Within r2SCAN+rVV10, Ru on Ni sites at the coincidence-matched interface of bilayer graphene with NiAl(110) (one solute atom per 1.04 nm², matched at 9:20 surface cells, rotated by 30°, graphene strained by 0.8% and -1.2%) (remark: not checked against measurements; an idealized interface, with no sites tried inside the graphene) is found to have a ΔEFS of a substitutional solute, bulk NiAl site to NiAl fracture surface (negative if bound) of 0.09 eV.